First-principles data

formula	system	functional	remark	result
Si₃N₄(0001) (β phase, NH₂: 6.0 nm⁻², NH: 6.0 nm⁻²)	C atom (in C12H30HfN3; bonded to 3 H and C; one of 6 alike) of the adsorbed product of the step N-H* + Hf(NEt2)4 → N-Hf(NEt2)3* + HNEt2, surface coverage 0.67 nm⁻²	r2SCAN ΔSCF on r2SCAN+rVV10 geometries	its lab check passed, but had no case like this; the product may have lower forms	C 1s XPS peak position on a binding-energy scale zeroed at the adsorbate-free surface's vacuum level and calibrated with one measured line 288.85 eV
hydroxylated α-Al2O3(0001), with 15.3 bridging OH per nm²	C atom (bonded to 3 H and N; one of 4 alike) of intact adsorbed Zr(NEtMe)4, coverage 0.73 per nm²	HSE06 ΔSCF on r2SCAN+rVV10 geometries	its lab check passed, but had no case like this	C 1s XPS peak position on a binding-energy scale zeroed at the adsorbate-free surface's vacuum level and calibrated with one measured line 289.73 eV
hydroxylated cubic bixbyite In₂O₃(111) (3.4 bridging OH/nm²)	C atom (in C9H24HfN3; bonded to 3 H and C; one of 3 alike) of the adsorbed product of the step O-H* + Hf(NEtMe)4 → O-Hf(NEtMe)3* + HNEtMe, surface coverage 0.56 nm⁻²	PBEsol ΔSCF on r2SCAN+rVV10 geometries	its lab check passed, but had no case like this; the product may have lower forms	C 1s XPS peak position on a binding-energy scale zeroed at the adsorbate-free surface's vacuum level and calibrated with one measured line 288.78 eV
amorphous SiO2 with 4.1 OH per nm²	C atom (in a molecule with no bond to the surface; bonded to 3 H and C) of intact adsorbed acetic acid, coverage 0.69 per nm²	HSE06 ΔSCF on r2SCAN+rVV10 geometries	its lab check passed, but had no case like this; one small patch, and a learned potential made the glass; the surface is metastable, as it has a lower form	C 1s XPS peak position on a binding-energy scale zeroed at the adsorbate-free surface's vacuum level and calibrated with one measured line 291.19 eV
hydroxylated monoclinic HfO2(-111), with 2.3 terminal OH and 2.3 bridging OH per nm²	C atom (in C7H9Ru; bonded to 3 C and Ru) of the adsorbed product of the step O-H* + Ru(EtCp)2 → O-Ru(EtCp)* + EtCpH, coverage 0.76 per nm²	PBEsol ΔSCF on r2SCAN+rVV10 geometries	its lab check passed, but had no case like this; the product may have lower forms	C 1s XPS peak position on a binding-energy scale zeroed at the adsorbate-free surface's vacuum level and calibrated with one measured line 290.27 eV
clean amorphous InGaZnO₄ surface	C atom (in C6H16NSi; bonded to 3 H and C; one of 4 alike) of reacted SiH3(NiPr2) (split into C6H16NSi (on Ga and O) and H (on Zn)), surface coverage 0.86 nm⁻²	r2SCAN ΔSCF on r2SCAN+rVV10 geometries	its lab check passed, but had no case like this; one small patch, and a learned potential made the glass; other products may be lower	C 1s XPS peak position on a binding-energy scale zeroed at the adsorbate-free surface's vacuum level and calibrated with one measured line 290.77 eV
Ru(0001)-p(2×2)-O (θ = 1/4, hcp sites)	C atom (in C7H5O2Ru; bonded to H, 2 C and Ru; one of 5 alike) of reacted RuCpEt(CO)2 (split into C7H5O2Ru (on Ru) and C2H5 (on Ru)), surface coverage 0.99 nm⁻²	r2SCAN ΔSCF on r2SCAN+rVV10 geometries	its lab check passed, but had no case like this; other products may be lower	Fermi-referenced C 1s XPS binding energy calibrated to a single measured peak 284.68 eV
clean Mo(110)	C atom (in C4H10Al; bonded to 3 H and C; 3.3 Å above the adsorbate-free surface's top heavy atom) of reacted AlEt3 (split into C4H10Al (on Mo) and C2H5 (on Mo)), surface coverage 0.89 nm⁻²	r2SCAN ΔSCF on r2SCAN+rVV10 geometries	its lab check passed, but had no case like this; other products may be lower	Fermi-referenced C 1s XPS binding energy calibrated to a single measured peak 284.61 eV
gaseous 1,5-cyclooctadiene (cod)	C atom (bonded to H and 2 C; one of 4 alike), free molecule	HSE06 ΔSCF on r2SCAN+rVV10 geometries	-	C 1s core ionization energy (vacuum-level reference, calibrated using one measured peak) 289.99 eV; E_B(C 1s) − E_B(C 1s of C bonded to 4 H in gas-phase CH₄) -0.85 eV
clean Rh(111)	C atom (in C6H18HfN3; bonded to 3 H and N; C-N 1.47 Å; one of 5 alike) of the adsorbed product of the step Hf(NMe2)4 → Hf(NMe2)3* + NMe2*, surface coverage 1.01 nm⁻²	RPBE ΔSCF on r2SCAN+rVV10 geometries	its lab check passed, but had no case like this; the product may have lower forms	Fermi-referenced C 1s XPS binding energy calibrated to a single measured peak 285.32 eV
adsorbate-free Si(100) with buckled Si-Si dimers in a p(2×2) arrangement	C atom (bonded to H, C and S, and to Si of the surface; one of 2 alike) of intact adsorbed thiophene, surface coverage 0.85 nm⁻²	PBEsol ΔSCF on r2SCAN+rVV10 geometries	its lab check passed, but had no case like this	C 1s XPS peak position on a binding-energy scale zeroed at the adsorbate-free surface's vacuum level and calibrated with one measured line 289.72 eV
gaseous 2,2,6,6-tetramethyl-3,5-heptanedione (enol) (Hthd)	C atom (bonded to 4 C; C-C 1.53 to 1.54 Å), free molecule	PBEsol ΔSCF on r2SCAN+rVV10 geometries	-	C 1s core ionization energy (vacuum-level reference, calibrated using one measured peak) 290.85 eV; E_B(C 1s) − E_B(C 1s of C bonded to 4 H in gas-phase CH₄) 0.01 eV
clean (001)-oriented C54 TiSi₂ surface	C atom (in C4H10Ga; bonded to 2 H, C and Ga, and to Ti of the surface) of reacted GaEt3 (split into C4H10Ga (on Si and Ti) and C2H5 (on Si and Ti)), surface coverage 0.64 nm⁻²	PBEsol ΔSCF on r2SCAN+rVV10 geometries	its lab check passed, but had no case like this; the thin slab distorts; the surface is metastable, as it has a lower form; other products may be lower	Fermi-referenced C 1s XPS binding energy calibrated to a single measured peak 284.67 eV
bare (100) face of TiN	C atom (bonded to 2 H and 2 C; one of 2 alike) of intact adsorbed (benzene)(1,3-cyclohexadiene)ruthenium, surface coverage 0.86 nm⁻²	RPBE ΔSCF on r2SCAN+rVV10 geometries	its lab check passed, but had no case like this; partly dissociated, with a bond stretched by over 18%; the hole is probably overscreened in this small cell; a charge-transfer final state, so the main line may lie higher	Fermi-referenced C 1s XPS binding energy calibrated to a single measured peak 285.67 eV
clean Ir(111)	C atom (bonded to 3 F and C; C-F 1.34 to 1.35 Å, C-C 1.53 Å) of intact adsorbed hexafluoroacetylacetone (enol), surface coverage 0.98 nm⁻²	r2SCAN ΔSCF on r2SCAN+rVV10 geometries	its lab check passed, but had no case like this	Fermi-referenced C 1s XPS binding energy calibrated to a single measured peak 290.92 eV
clean Cu(111)	C atom (bonded to H and 2 C, and to Cu of the surface) of intact adsorbed hexafluoroacetylacetone (enol), surface coverage 1.14 nm⁻²	r2SCAN ΔSCF on r2SCAN+rVV10 geometries	its lab check passed, but had no case like this	Fermi-referenced C 1s XPS binding energy calibrated to a single measured peak 284.21 eV